Relaxed structures from a DFT study of an O vacancy near the interface of Al2SiO5 on GaN(0001)

They can include metastable forms and reference structures, such as a clean host or a free molecule. Learned potentials proposed many of the starting structures, and made any amorphous part.

A reaction's end (Al30Ga75H5N75O75Si15, charge +1), relaxed in r2SCAN:
275
Lattice="11.4785 0 0 -0.4415 11.47 0 0.5053 -0.5656 23.5528" pbc="T T T"
N 3.585 0.919 0.035
N 0.995 10.132 0.04
N 0.464 1.66 0.067
N 2.692 3.96 0.089
N 8.07 5.548 0.083
N 10.282 7.844 0.064
N 7.236 8.596 0.054
N 9.38 10.866 0.082
Ga 8.457 0.72 0.498
Ga 5.384 1.487 0.496
Ga 3.635 7.526 0.539
Ga 7.567 3.728 0.551
Ga 4.503 4.512 0.584
Ga 1.42 5.298 0.636
Ga 9.872 6.004 0.618
Ga 6.689 6.817 0.629
Ga 5.849 9.828 0.567
Ga 2.816 10.551 0.595
Ga 2.241 2.189 0.694
Ga 10.681 3.001 0.651
Ga 0.589 8.326 0.656
Ga 8.936 9.077 0.729
Ga -0.332 11.374 0.72
N 8.471 0.686 2.484
N 5.399 1.443 2.482
N 7.598 3.738 2.522
N 3.617 7.559 2.539
N 5.848 9.878 2.535
N 2.292 2.191 2.621
N 10.687 2.979 2.6
N 4.51 4.496 2.558
N 1.428 5.295 2.59
N 9.825 6.04 2.576
N 6.722 6.807 2.589
N 0.563 8.331 2.592
N 8.948 9.098 2.647
N 2.758 10.616 2.56
N -0.346 11.376 2.64
Ga 6.717 0.186 3.171
Ga 3.647 0.924 3.195
Ga 0.527 1.699 3.249
Ga 8.909 2.465 3.178
Ga 5.833 3.226 3.164
Ga 2.75 3.997 3.196
Ga 11.142 4.767 3.217
Ga 8.047 5.524 3.183
Ga 4.945 6.286 3.174
Ga 1.886 7.063 3.236
Ga 10.277 7.815 3.235
Ga 7.157 8.591 3.208
Ga 4.081 9.338 3.178
Ga 1.004 10.113 3.237
Ga 9.35 10.898 3.228
N 6.724 0.184 5.138
N 8.924 2.463 5.142
N 5.837 3.232 5.132
N 8.053 5.527 5.147
N 4.949 6.292 5.138
N 4.075 9.354 5.149
N 3.637 0.935 5.159
N 0.537 1.697 5.199
N 2.744 3.994 5.161
N 11.144 4.763 5.169
N 1.873 7.067 5.189
N 10.275 7.83 5.187
N 7.161 8.595 5.167
N 0.989 10.123 5.19
N 9.365 10.895 5.181
Ga 11.575 -0.087 5.83
Ga 8.482 0.691 5.804
Ga 5.398 1.455 5.78
Ga 2.312 2.211 5.801
Ga 10.688 2.98 5.787
Ga 7.601 3.741 5.768
Ga 4.513 4.512 5.77
Ga 1.433 5.276 5.794
Ga 9.82 6.041 5.783
Ga 6.712 6.798 5.763
Ga 3.648 7.571 5.795
Ga 0.561 8.346 5.832
Ga 8.932 9.1 5.793
Ga 5.833 9.871 5.787
Ga 2.756 10.624 5.812
N 5.392 1.463 7.739
N 10.697 2.985 7.745
N 7.607 3.744 7.731
N 4.506 4.517 7.734
N 9.832 6.049 7.738
N 6.707 6.795 7.721
N 11.568 -0.092 7.805
N 8.492 0.69 7.77
N 2.303 2.21 7.773
N 1.435 5.287 7.752
N 3.653 7.571 7.753
N 0.58 8.365 7.799
N 8.944 9.094 7.753
N 5.828 9.874 7.75
N 2.745 10.629 7.783
Ga 8.053 5.543 8.319
Ga 7.163 8.579 8.339
Ga 6.713 0.192 8.369
Ga 3.64 0.937 8.397
Ga 0.524 1.704 8.389
Ga 8.938 2.484 8.375
Ga 5.83 3.252 8.355
Ga 2.749 4.005 8.375
Ga 11.151 4.766 8.358
Ga 4.953 6.287 8.394
Ga 1.9 7.065 8.389
Ga 10.288 7.831 8.377
Ga 4.064 9.347 8.41
Ga 9.352 10.866 8.425
Ga 0.995 10.15 8.478
N 6.701 0.209 10.331
N 8.948 2.509 10.346
N 5.826 3.271 10.308
N 2.732 4.006 10.346
N 11.167 4.769 10.321
N 8.072 5.565 10.265
N 1.93 7.061 10.35
N 10.343 7.822 10.332
N 7.157 8.566 10.268
N 3.638 0.945 10.363
N 0.498 1.702 10.358
N 4.947 6.27 10.385
N 4.053 9.336 10.372
N 9.306 10.851 10.415
N 0.989 10.19 10.515
Ga 8.451 0.729 10.943
Ga 5.392 1.483 10.941
Ga 2.279 2.209 10.888
Ga 7.599 3.807 10.871
Ga 1.437 5.3 10.94
Ga 9.835 6.052 10.869
Ga 6.735 6.801 10.9
Ga 5.852 9.864 10.88
Ga 10.703 3.016 10.982
Ga 4.491 4.492 11.011
Ga 3.667 7.568 11.049
Ga 0.619 8.34 10.965
Ga 8.911 9.012 11.004
Ga 11.479 -0.051 11.051
Ga 2.822 10.647 11.126
H 8.939 8.539 12.462
O 7.535 3.883 12.731
O 9.747 5.675 12.721
O 5.857 9.68 12.651
O 8.28 1.082 12.801
O 5.444 1.85 12.801
O 2.229 2.078 12.758
O 1.2 5.536 12.848
O 6.746 6.481 12.759
O 1.191 8.236 12.772
O 11.031 0.427 12.875
O 11.115 3.201 12.892
O 4.089 4.188 12.87
O 3.381 10.753 12.888
O 3.745 7.218 12.997
Al 7.094 2.288 13.409
Al 0.593 1.788 13.518
Al 11.153 4.884 13.468
Al 8.123 5.507 13.53
Al 3.864 2.346 13.577
Al 9.446 0.205 13.848
Al 2.159 6.724 13.802
Al 5.415 7.048 13.821
O 8.086 10.084 13.926
Si 6.419 9.812 14.125
Si 0.662 8.928 14.16
O 10.591 9.141 14.251
Si 4.343 4.877 14.408
O 1.429 10.312 14.414
Si 2.934 10.966 14.409
O 8.469 7.133 14.626
O 3.504 1.074 14.781
O 6.026 8.367 14.783
Al 9.004 8.815 14.77
O 8.512 4.635 15.012
O 7.207 2.32 15.082
O 4.227 3.348 15.1
O 2.918 5.526 15.066
O 1.121 7.599 15.075
O 5.973 11.013 15.069
O 0.768 1.668 15.18
O 11.091 5.282 15.231
O 9.678 0.718 15.439
H 7.874 7.037 15.388
O 3.567 10.343 15.834
Si 9.681 4.786 16.041
Al 11.552 6.759 16.448
O 8.678 9.281 16.36
Al 1.105 0.894 16.624
Al 3.761 2.282 16.586
Si 6.728 2.415 16.566
Al 5.222 11.034 16.634
O 5.393 1.446 16.784
O 10.035 3.37 16.808
O 1.615 3.556 16.898
Al 2.712 4.971 16.929
O 0.794 10.626 16.875
Al 9.503 1.334 16.991
O 9.704 6.109 17.026
O 6.54 3.871 17.173
O 2.735 1.01 17.33
O 11.142 8.209 17.324
O 1.464 6.202 17.388
Al 2.68 10.661 17.408
O 7.811 1.617 17.547
O 3.913 6.579 17.639
Al 11.62 3.277 17.698
O 3.945 3.788 17.674
O 6.748 6.747 17.702
O 6.568 10.124 17.713
Si 8.184 9.706 17.79
O 11.284 1.414 17.881
Si 0.41 9.445 17.941
O 9.392 -0.286 18.207
O 2.039 9.049 18.154
O 4.25 10.779 18.201
Al 8.438 6.722 18.292
Al 2.449 7.315 18.416
Si 5.339 6.863 18.476
Al 5.484 4.023 18.562
O 8.468 8.452 18.778
O 11.259 4.14 19.152
O 5.005 8.278 19.214
Al 5.481 10.03 19.199
O 11.265 10.2 19.192
Al 10.756 0.145 19.258
O 8.775 5.307 19.334
Al 7.529 1.715 19.4
O 9.145 2.548 19.494
O 5.365 5.546 19.504
O 6.171 2.786 19.613
Si 9.728 4.097 19.706
O 7.12 0.044 19.947
O 2.082 6.946 20.017
O 10.676 0.889 20.906
O 5.363 9.993 21.063
O 1.747 -0.373 21.302
O 7.637 1.946 21.346
O 1.4 2.566 21.316
O 10.12 3.814 21.32
O 2.327 4.718 21.306
O 9.393 7.292 21.293
O 6.36 7.472 21.333
O 8.048 9.828 21.346
O 4.596 2.587 21.416
O 0.232 8.647 21.448
O 2.927 9.03 21.357
Al 9.421 2.133 21.536
Si 6.222 2.913 21.519
O 6.68 4.454 21.485
Al 5.662 5.856 21.49
O 0.302 6.029 21.471
Si 2.413 6.349 21.475
O 4.051 6.671 21.487
Al 4.606 8.426 21.548
Si 6.763 10.779 21.473
Al 0.46 4.23 21.595
Al 7.931 8.115 21.713
Al 0.825 0.984 21.764
Al 3.041 3.195 21.795
Si 1.522 9.589 21.815
Si 10.877 7.315 21.86
H 4.038 0.358 22.567
H 8.541 4.997 22.615
H 9.889 10.22 22.615
N 7.177 -0.355 23.249
N 9.46 1.927 23.432
N 6.308 2.685 23.423
N 2.318 6.52 23.367
N 11.692 4.17 23.528
N 5.472 5.709 23.526
N 4.63 8.732 23.499

A reaction's end (Al30Ga75H5N75O75Si15, charge +1), relaxed in r2SCAN:
275
Lattice="11.4785 0 0 -0.4415 11.47 0 0.5053 -0.5656 23.5528" pbc="T T T"
N 3.59 0.924 0.03
N 7.24 8.608 0.042
N 0.996 10.135 0.039
N 0.471 1.664 0.06
N 2.7 3.963 0.086
N 8.079 5.554 0.076
N 10.284 7.847 0.06
N 9.384 10.872 0.077
Ga 8.461 0.724 0.501
Ga 5.387 1.497 0.494
Ga 3.64 7.534 0.545
Ga 7.574 3.737 0.554
Ga 4.511 4.518 0.581
Ga 1.421 5.295 0.633
Ga 9.878 6.007 0.614
Ga 6.7 6.828 0.626
Ga 5.852 9.834 0.566
Ga 2.818 10.556 0.595
Ga 2.247 2.192 0.69
Ga 10.692 3.002 0.655
Ga 0.586 8.331 0.657
Ga 8.94 9.081 0.723
Ga -0.328 11.379 0.719
N 8.476 0.685 2.483
N 5.402 1.444 2.477
N 7.603 3.739 2.52
N 3.621 7.559 2.539
N 5.852 9.878 2.532
N 2.297 2.189 2.616
N 10.696 2.977 2.6
N 4.515 4.496 2.553
N 1.431 5.292 2.585
N 9.831 6.037 2.573
N 6.729 6.808 2.584
N 0.566 8.33 2.591
N 8.952 9.097 2.641
N 2.761 10.615 2.557
N -0.34 11.375 2.638
Ga 6.72 0.185 3.168
Ga 3.65 0.922 3.193
Ga 8.915 2.465 3.175
Ga 5.838 3.226 3.162
Ga 2.755 3.994 3.193
Ga 11.148 4.766 3.218
Ga 8.052 5.524 3.183
Ga 4.952 6.286 3.172
Ga 1.888 7.06 3.234
Ga 10.28 7.814 3.234
Ga 7.162 8.591 3.207
Ga 4.085 9.338 3.177
Ga 1.008 10.111 3.238
Ga 9.356 10.894 3.226
Ga 0.534 1.696 3.251
N 6.728 0.177 5.134
N 8.931 2.458 5.135
N 5.842 3.225 5.125
N 8.057 5.521 5.146
N 4.954 6.286 5.135
N 4.079 9.347 5.145
N 3.638 0.925 5.156
N 0.544 1.688 5.2
N 2.749 3.984 5.157
N 11.15 4.756 5.168
N 1.875 7.059 5.184
N 10.276 7.824 5.186
N 7.165 8.589 5.163
N 0.995 10.115 5.19
N 9.373 10.884 5.176
Ga 11.581 -0.097 5.831
Ga 8.491 0.684 5.791
Ga 5.399 1.449 5.772
Ga 2.318 2.202 5.806
Ga 10.695 2.972 5.786
Ga 7.607 3.733 5.763
Ga 4.517 4.504 5.764
Ga 1.439 5.268 5.794
Ga 9.825 6.033 5.782
Ga 6.717 6.795 5.765
Ga 3.649 7.564 5.791
Ga 0.563 8.337 5.832
Ga 8.932 9.094 5.798
Ga 5.836 9.861 5.787
Ga 2.762 10.613 5.817
N 8.507 0.678 7.746
N 5.388 1.453 7.725
N 10.707 2.971 7.742
N 7.612 3.728 7.724
N 4.51 4.503 7.723
N 1.444 5.271 7.749
N 9.839 6.035 7.734
N 6.713 6.789 7.724
N 3.65 7.559 7.743
N 5.833 9.86 7.748
N 11.574 -0.106 7.804
N 2.311 2.193 7.782
N 0.577 8.35 7.795
N 8.937 9.084 7.761
N 2.754 10.606 7.79
Ga 6.725 0.189 8.335
Ga 5.832 3.238 8.345
Ga 8.06 5.527 8.308
Ga 3.647 0.912 8.405
Ga 0.53 1.688 8.392
Ga 8.947 2.464 8.367
Ga 2.757 3.994 8.378
Ga 11.161 4.752 8.357
Ga 4.948 6.276 8.38
Ga 1.901 7.052 8.395
Ga 10.284 7.82 8.374
Ga 7.16 8.571 8.359
Ga 4.075 9.321 8.426
Ga 9.356 10.858 8.427
Ga 0.999 10.13 8.478
N 6.72 0.219 10.263
N 8.961 2.478 10.334
N 5.827 3.253 10.299
N 11.178 4.748 10.318
N 8.082 5.541 10.253
N 4.941 6.25 10.347
N 1.917 7.046 10.343
N 10.322 7.81 10.327
N 7.143 8.549 10.312
N 3.644 0.901 10.383
N 0.509 1.681 10.364
N 2.747 3.99 10.354
N 4.076 9.289 10.388
N 9.314 10.842 10.418
N 0.988 10.161 10.51
Ga 7.61 3.773 10.837
Ga 5.408 1.456 10.919
Ga 2.294 2.191 10.88
Ga 9.846 6.033 10.852
Ga 6.713 6.756 10.864
Ga 5.85 9.881 10.883
Ga 8.446 0.704 10.958
Ga 10.709 2.996 10.976
Ga 4.509 4.493 10.994
Ga 1.448 5.287 10.953
Ga 0.603 8.314 10.958
Ga 8.911 9.007 11.014
Ga 11.491 -0.073 11.055
Ga 3.663 7.514 11.119
Ga 2.826 10.583 11.128
H 8.947 8.617 12.494
O 6.011 10.342 12.599
O 7.594 3.814 12.694
O 9.797 5.673 12.714
O 6.728 6.295 12.696
O 8.339 1.081 12.832
O 5.449 1.814 12.785
O 2.244 2.095 12.75
O 1.031 8.169 12.788
O 11.084 0.382 12.911
O 11.112 3.167 12.889
O 4.183 4.186 12.882
O 1.222 5.465 12.871
O 3.64 7.065 12.929
O 3.314 10.427 12.903
Al 7.103 2.25 13.399
Al 0.62 1.782 13.516
Al 11.173 4.843 13.479
Al 8.195 5.401 13.475
Al 3.87 2.2 13.598
Al 2.14 6.74 13.758
Al 9.505 0.205 13.89
O 8.114 10.12 14.031
Al 6.385 7.197 14.141
Si 6.428 10.135 14.1
Si 0.556 8.84 14.199
Si 4.181 4.751 14.396
O 10.487 8.915 14.418
O 1.323 10.23 14.441
Si 2.873 10.794 14.395
O 8.089 7.106 14.551
O 5.865 8.705 14.633
O 3.46 0.892 14.662
H 5.459 5.512 14.769
O 8.63 4.558 14.939
Al 8.846 8.685 14.853
O 7.048 2.444 15.062
O 4.053 3.271 15.115
O 2.983 5.587 15.115
O 1.136 7.558 15.105
O 6.44 -0.233 15.158
O 0.784 1.733 15.191
O 11.154 5.253 15.249
O 9.704 0.777 15.472
O 3.539 10.277 15.86
Si 9.725 4.779 16.027
O 8.63 9.25 16.429
Al 0.076 6.763 16.459
Al 1.03 0.81 16.569
Si 6.628 2.463 16.565
Al 5.591 -0.34 16.665
O 5.259 1.553 16.832
Al 3.569 2.425 16.769
O 10.084 3.377 16.812
O 1.777 3.534 16.933
O 9.685 6.141 16.95
O 0.74 10.569 16.869
Al 9.463 1.405 17.018
Al 2.777 5.074 17.007
O 6.545 3.934 17.176
O 2.651 0.987 17.308
O 1.453 6.201 17.429
O 11.137 8.162 17.418
Al 2.639 10.652 17.411
O 7.731 1.63 17.502
Al 11.704 3.25 17.655
O 3.883 6.622 17.682
O 6.696 6.791 17.689
O 6.514 10.158 17.744
O 3.987 3.904 17.764
Si 8.127 9.727 17.837
O 11.292 1.406 17.863
Si 0.369 9.437 17.988
O 9.338 -0.251 18.235
Al 8.415 6.749 18.234
O 2.007 9.076 18.215
O 4.195 10.837 18.227
Si 5.319 6.917 18.512
Al 2.408 7.35 18.462
Al 5.551 4.097 18.6
O 8.406 8.461 18.823
O 11.301 4.124 19.097
O 4.962 8.324 19.247
Al 5.431 10.083 19.22
O 11.215 10.222 19.211
Al 10.725 0.181 19.254
O 8.808 5.305 19.251
Al 7.538 1.735 19.38
O 9.169 2.539 19.374
O 5.387 5.607 19.539
O 6.202 2.83 19.62
Si 9.758 4.083 19.627
O 7.083 0.088 19.966
O 2.068 6.957 20.056
O 10.676 0.914 20.908
O 5.348 10.024 21.081
O 1.741 -0.374 21.296
O 7.682 2 21.321
O 1.417 2.568 21.305
O 10.13 3.8 21.254
O 2.33 4.726 21.311
O 9.387 7.303 21.289
O 6.353 7.507 21.339
O 8.043 9.859 21.336
O 4.617 2.621 21.405
O 0.235 8.643 21.445
O 2.929 9.044 21.36
Si 6.247 2.945 21.513
O 6.699 4.488 21.49
Al 5.673 5.884 21.513
O 0.274 6.016 21.466
Si 2.426 6.353 21.501
O 4.056 6.685 21.501
Al 4.607 8.444 21.548
Si 6.755 10.801 21.478
Al 9.444 2.144 21.562
Al 0.463 4.231 21.584
Al 7.932 8.142 21.694
Al 0.833 0.991 21.758
Al 3.054 3.203 21.792
Si 1.519 9.591 21.815
Si 10.872 7.313 21.854
H 4.045 0.357 22.562
H 8.544 5.003 22.608
H 9.895 10.229 22.611
N 7.182 -0.338 23.25
N 9.469 1.935 23.443
N 6.321 2.694 23.412
N 2.317 6.521 23.372
N 11.692 4.168 23.516
N 5.478 5.719 23.531
N 4.632 8.739 23.502

A reaction's end (Al30Ga75H5N75O75Si15, charge +1), relaxed in r2SCAN:
275
Lattice="11.4785 0 0 -0.4415 11.47 0 0.5053 -0.5656 23.5528" pbc="T T T"
N 3.586 0.917 0.029
N 7.234 8.595 0.044
N 0.995 10.131 0.036
N 0.465 1.658 0.061
N 2.69 3.958 0.081
N 8.067 5.548 0.086
N 10.281 7.841 0.065
N 9.379 10.865 0.079
Ga 8.457 0.717 0.505
Ga 5.383 1.484 0.5
Ga 3.633 7.525 0.543
Ga 10.682 3.001 0.646
Ga 7.566 3.729 0.557
Ga 4.498 4.51 0.587
Ga 1.411 5.29 0.628
Ga 9.873 5.998 0.611
Ga 6.691 6.819 0.631
Ga 5.847 9.825 0.566
Ga 2.816 10.55 0.592
Ga 2.241 2.187 0.688
Ga 0.586 8.326 0.655
Ga 8.933 9.075 0.723
Ga -0.333 11.373 0.717
N 8.47 0.685 2.485
N 5.396 1.443 2.479
N 7.595 3.738 2.521
N 3.615 7.559 2.536
N 5.846 9.878 2.53
N 2.292 2.191 2.612
N 10.688 2.978 2.593
N 4.507 4.497 2.555
N 1.425 5.293 2.581
N 9.825 6.037 2.57
N 6.72 6.808 2.586
N 0.562 8.331 2.588
N 8.945 9.097 2.64
N 2.757 10.616 2.554
N -0.346 11.376 2.634
Ga 6.714 0.184 3.169
Ga 3.644 0.924 3.192
Ga 0.527 1.699 3.244
Ga 8.909 2.465 3.173
Ga 5.831 3.226 3.162
Ga 2.747 3.996 3.192
Ga 11.142 4.766 3.212
Ga 8.045 5.524 3.179
Ga 4.944 6.286 3.173
Ga 1.883 7.06 3.231
Ga 10.274 7.814 3.227
Ga 7.154 8.592 3.204
Ga 4.079 9.339 3.175
Ga 1.004 10.114 3.232
Ga 9.35 10.896 3.223
N 6.72 0.185 5.133
N 8.924 2.465 5.132
N 5.835 3.233 5.123
N 8.048 5.527 5.14
N 4.946 6.294 5.135
N 4.073 9.355 5.142
N 3.633 0.937 5.153
N 0.539 1.698 5.192
N 2.743 3.993 5.154
N 11.145 4.762 5.161
N 1.87 7.066 5.18
N 10.269 7.833 5.178
N 7.156 8.597 5.158
N 0.989 10.126 5.183
N 9.365 10.894 5.171
Ga 11.573 -0.085 5.821
Ga 8.482 0.692 5.79
Ga 5.394 1.459 5.774
Ga 2.311 2.213 5.802
Ga 10.688 2.978 5.779
Ga 7.599 3.739 5.761
Ga 4.511 4.512 5.764
Ga 1.433 5.275 5.789
Ga 9.818 6.039 5.767
Ga 6.711 6.803 5.76
Ga 3.644 7.574 5.79
Ga 0.557 8.347 5.818
Ga 8.924 9.103 5.786
Ga 5.83 9.871 5.785
Ga 2.758 10.626 5.808
N 8.496 0.692 7.746
N 5.386 1.471 7.726
N 10.698 2.981 7.734
N 7.604 3.739 7.72
N 4.506 4.519 7.722
N 1.438 5.284 7.746
N 9.831 6.045 7.715
N 6.708 6.804 7.716
N 3.645 7.578 7.744
N 8.928 9.101 7.745
N 5.827 9.877 7.747
N 11.565 -0.084 7.792
N 2.305 2.213 7.776
N 0.57 8.37 7.78
N 2.75 10.632 7.777
Ga 6.716 0.205 8.344
Ga 11.149 4.763 8.338
Ga 8.053 5.539 8.3
Ga 10.271 7.832 8.341
Ga 3.643 0.939 8.4
Ga 0.526 1.706 8.389
Ga 8.938 2.478 8.365
Ga 5.826 3.256 8.355
Ga 2.758 4.009 8.379
Ga 4.948 6.29 8.377
Ga 1.89 7.07 8.375
Ga 7.154 8.585 8.353
Ga 4.066 9.349 8.415
Ga 9.35 10.872 8.415
Ga 0.994 10.159 8.45
N 8.078 5.553 10.236
N 6.71 0.236 10.277
N 8.954 2.493 10.334
N 5.819 3.28 10.309
N 11.163 4.758 10.295
N 4.941 6.277 10.342
N 1.894 7.074 10.33
N 10.307 7.823 10.286
N 7.142 8.571 10.303
N 3.643 0.943 10.372
N 0.51 1.706 10.364
N 2.75 4.015 10.361
N 4.06 9.336 10.38
N 9.312 10.856 10.403
N 0.987 10.201 10.475
Ga 7.604 3.795 10.845
Ga 9.838 6.049 10.833
Ga 8.446 0.716 10.947
Ga 5.404 1.484 10.939
Ga 2.292 2.217 10.894
Ga 1.427 5.297 10.906
Ga 6.721 6.778 10.877
Ga 0.572 8.365 10.877
Ga 5.847 9.893 10.884
Ga 11.485 -0.049 11.041
Ga 10.701 3.012 10.972
Ga 4.51 4.529 11.028
Ga 8.91 9.02 10.998
Ga 3.663 7.554 11.056
Ga 2.816 10.638 11.115
H 9.024 8.612 12.471
O 5.931 10.272 12.618
O 7.608 3.809 12.702
O 9.807 5.701 12.69
O 6.784 6.316 12.67
O 0.944 8.31 12.743
O 8.34 1.042 12.824
O 5.458 1.858 12.806
O 2.255 2.125 12.772
O 1.168 5.506 12.829
O 11.088 0.371 12.903
O 11.119 3.175 12.886
O 4.197 4.259 12.925
O 3.554 7.171 12.873
O 3.261 10.68 12.909
Al 7.135 2.24 13.405
Al 0.613 1.783 13.523
Al 11.14 4.846 13.489
Al 8.219 5.413 13.479
Al 1.968 6.937 13.464
Al 3.89 2.365 13.597
Al 9.493 0.134 13.873
O 8.105 10.036 13.986
Si 6.417 10.009 14.09
Si 0.537 8.937 14.219
Al 6.28 6.958 14.251
Si 4.564 4.906 14.433
Si 2.861 10.954 14.426
O 10.475 8.915 14.472
O 1.325 10.313 14.469
O 8.068 6.992 14.594
O 5.894 8.573 14.627
O 3.501 1.068 14.773
Al 8.808 8.591 14.831
O 8.792 4.489 14.866
O 1.198 7.596 15.015
O 7.182 2.389 15.079
O 4.228 3.38 15.12
O 6.476 -0.339 15.152
O 0.794 1.716 15.194
O 11.207 5.29 15.257
O 3.18 5.62 15.309
O 9.718 0.706 15.452
H 3.444 6.516 15.589
O 3.54 10.355 15.845
Si 9.78 4.776 16.04
Al 0.141 6.772 16.403
O 8.593 9.18 16.404
Al 1.105 0.93 16.64
Al 3.791 2.291 16.606
Si 6.747 2.43 16.574
Al 5.217 11.056 16.665
O 5.406 1.473 16.818
O 10.08 3.401 16.884
O 0.79 10.665 16.926
Al 9.511 1.279 17.012
O 1.617 3.562 17.016
O 9.7 6.134 16.961
Al 2.731 4.928 17.141
O 6.568 3.891 17.186
O 2.743 1.037 17.333
O 11.191 8.207 17.296
O 1.495 6.223 17.411
Al 2.669 10.689 17.426
O 7.828 1.62 17.548
O 3.98 3.764 17.748
O 3.905 6.585 17.702
O 6.707 6.769 17.708
Al 11.616 3.265 17.802
Si 8.149 9.67 17.82
O 6.541 10.115 17.753
O 11.279 1.401 17.918
Si 0.407 9.451 17.953
O 9.384 -0.314 18.207
Al 8.426 6.728 18.225
O 2.041 9.077 18.179
O 4.236 10.802 18.222
Si 5.337 6.878 18.537
Al 2.443 7.357 18.46
Al 5.536 4.032 18.593
O 8.447 8.429 18.824
Al 5.46 10.052 19.231
O 11.228 10.157 19.212
Al 10.739 0.114 19.282
O 11.277 4.133 19.265
O 8.78 5.314 19.282
O 4.971 8.293 19.258
Al 7.539 1.709 19.411
O 9.144 2.554 19.506
O 5.374 5.548 19.535
O 6.191 2.782 19.625
Si 9.703 4.108 19.732
O 7.116 0.044 19.955
O 2.07 6.952 20.043
O 10.663 0.885 20.915
O 5.36 10.005 21.085
O 1.732 -0.378 21.289
O 1.397 2.558 21.299
O 2.325 4.712 21.289
O 9.392 7.281 21.297
O 6.356 7.471 21.333
O 8.049 9.833 21.346
O 7.636 1.934 21.359
O 4.598 2.593 21.412
O 10.064 3.831 21.352
O 2.928 9.043 21.35
Si 6.225 2.91 21.536
O 6.688 4.451 21.491
Al 5.664 5.854 21.521
O 0.298 6.025 21.475
Si 2.409 6.34 21.494
O 4.048 6.667 21.493
Al 4.602 8.425 21.546
O 0.232 8.641 21.45
Si 6.766 10.784 21.486
Al 9.413 2.133 21.555
Al 0.443 4.225 21.551
Al 7.931 8.114 21.699
Al 0.821 0.982 21.763
Al 3.037 3.191 21.789
Si 1.519 9.588 21.813
Si 10.875 7.311 21.863
H 4.043 0.355 22.561
H 8.539 4.992 22.619
H 9.885 10.221 22.613
N 7.179 -0.355 23.257
N 9.458 1.924 23.442
N 6.306 2.684 23.426
N 2.314 6.514 23.368
N 11.689 4.164 23.507
N 5.471 5.707 23.53
N 4.627 8.728 23.498
